{"compound": "ordered Zn0.5Hg0.5Te", "space_group": "R3m, rhombohedral", "system": "+2% biaxial strain in (0001), no Poisson relaxation", "method": "Stillinger-Weber (force field)", "remark": "without LO-TO splitting", "maximum zone-center phonon frequency (no LO-TO splitting) [1/cm]": 256}
{"compound": "ordered Ga0.5Al0.5As0.5Sb0.5", "space_group": "P3m1, trigonal", "method": "DFT (PBE)", "remark": "without LO-TO splitting", "maximum zone-center phonon frequency (no LO-TO splitting) [1/cm]": 343}
{"compound": "ordered MnSe0.5Te0.5", "space_group": "P4/mmm, tetragonal", "method": "DFT (PBE)", "remark": "not the ground state; without LO-TO splitting", "maximum zone-center phonon frequency (no LO-TO splitting) [1/cm]": 189}
{"compound": "YAlBN3", "space_group": "P3m1, trigonal", "method": "PET-OMat-S (machine-learned potential)", "remark": "without LO-TO splitting", "maximum zone-center phonon frequency (no LO-TO splitting) [1/cm]": 1173}